the (110) Cs₂KRhF₆ surface (Fm-3m) (6.4 Å thick film) was studied in hybrid DFT (HSE06), where its ⟨dNN⟩ equals 2.220 Å, its height difference between the highest and lowest nuclei in the film equals 5.362 Å and its minimum atomic pair distance r_min equals 1.950 Å.

In3GaAl2As2P4 (Cm) was studied in hybrid DFT (HSE06), where its theoretical E_gap equals 2.0 eV.

Within SevenNet-l3i5+D3(BJ) (machine-learned potential), neutral V_O (site 2 of 2) in As₂OS₂ (P1) (supercell size: 30 atoms, reference: pure elements) is found to have a defect formation enthalpy ΔHf of 2.7 eV.

Within HSE06+D3(BJ), Sn₂Ge₂SSe₇ (P1) is found to have a theoretical width of the largest electronic gap close to EF of 0.727 eV and a theoretical energy of the lowest unoccupied state relative to the highest occupied state of 0.727 eV.

Within DFT (PBEsol), the (110) TiTa₈ surface (I4/mmm) (13.9 Å thick film) is found to have a D(E) averaged from about 0.2 eV below to about 0.2 eV above EF of 1.341 states/eV per atom.

N_P (site 1 of 2) in Ga₇P₂As₃Sb₂ (R3m) (N doping level: 25%) was studied in LC-ωPBE (remark: doubtful: the cell isn't fully relaxed), where its theoretical width of the largest electronic gap close to EF equals 3.480 eV and its theoretical energy of the lowest unoccupied state relative to the highest occupied state equals 3.480 eV.

Within DFT (r2SCAN), Hf₂CSe MAX phase is found to have a D(E) averaged from about 0.2 eV below to about 0.2 eV above EF of 0.168 states/eV per atom.

Nb₄Ru₅Co (C2/m) was studied in DFT (r2SCAN), where its average volume per atom equals 15 A^3/atom.

Within r²SCAN+D3(BJ)-ATM, F_O (site 1 of 2) in K₂Zn₃O₄ (C2/c) (sublattice concentration 1/16) (remark: doubtful: it includes the strain energy of another functional's geometry) is found to have a substitution energy E_sub of 0.2 eV.

Neutral V_S (site 3 of 6) in Cd₂ZnS₃ (Cm) (supercell size: 36 atoms, reference: pure elements) was studied in PBEsol+D3(BJ) (remark: doubtful: it includes the strain energy of another functional's geometry), where its defect formation enthalpy ΔHf equals 3.3 eV.

Neutral Oᵢ in Ca₄Cu (Pm-3m) (in the copper-rich limit, using a cell of 40 atoms) was studied in MS-B86bl (remark: doubtful: it includes the strain energy of another functional's geometry), where its defect formation enthalpy ΔHf equals -4.8 eV.

The (001) surface of PdHg (P213) (13.0 Å film) was studied in r²SCAN+SOC, where its E_vac − EF equals 4.5 eV.

Within PBEsol+D3(BJ), the (100) Au₃GeSb surface (P-1) (8.5 Å thick film) is found to have a D(E) averaged from about 0.2 eV below to about 0.2 eV above EF of 0.335 states/eV per atom.

Within DFT (r2SCAN), AuInSn (C2/m) is found to have an a of 7.614 Å, a unit-cell edge length b of 4.451 Å, a cell length c of 9.135 Å, a density of 9.636 g cm⁻³, a ⟨dNN⟩ of 2.791 Å and an average distance between Sn and its 3 nearest neighbours of 2.869 Å.

Within DFT-LDA, the (001) MgS₂ surface (Pa-3) (15.2 Å thick film) (remark: doubtful: it includes the strain energy of another functional's geometry) is found to have a surface energy γ of 0.6 J m-2.

Within AM05, Ga_Ti in CaTi₂O₄ (Cmcm) (sublattice concentration 1/12) (remark: doubtful: it includes the strain energy of another functional's geometry) is found to have a substitution energy E_sub of 3.2 eV.

Within DFT (PBEsol), Fe₉Al₂In₁₀ (C2) is found to have a D(E) averaged from about 0.4 eV below to about 0.4 eV above EF of 0.659 states/eV per atom, a spin polarization near the Fermi level of -47.60 %, a largest atomic spin magnetic moment of 2.486 Bohr magnetons and a ΔH_mix relative to Fe₃Al₄ (C2/m) and Fe₃In₄ (C2/m) of 18.57 meV atom⁻¹.

Ga₂SeS (Pmn2₁) was studied in evGW0@PBEsol, where its theoretical E_gap equals 2.3 eV.

Te_Se (site 7 of 7) in Sn₃GeSSe₇ (P3m1) (sublattice concentration 1/28) was studied in rVV10, where its theoretical energy of the lowest unoccupied state relative to the highest occupied state equals 0.000 eV.

Within r²SCAN+SOC, the (110) Sr₂CaBN₃ surface (P4/mmm) (5.2 Å thick film) is found to have an E_vac − E_CBM of 1.4 eV.

Within DFT-LDA, the (100) Sn₅Se₅S surface (C2/m) (6.1 Å thick film) is found to have a D(E) averaged from about 0.2 eV below to about 0.2 eV above EF of 0.707 states/eV per atom.

AlB₂ (P6/mmm) was studied in DFT-LDA, where its D(E) averaged from about 0.4 eV below to about 0.4 eV above EF equals 0.125 states/eV per atom.

the (110) RuSn surface (Pm-3m) (13.6 Å thick film) was studied in DFT (PBEsol) (remark: doubtful), where its E_vac − EF equals 4.7 eV.

Within DFT (PBEsol), a (100) film of CaMgPd (~14 Å thick, outermost Mg replaced by Sn) (remark: doubtful) is found to have a D(E) averaged from about 0.2 eV below to about 0.2 eV above EF of 0.467 states/eV per atom.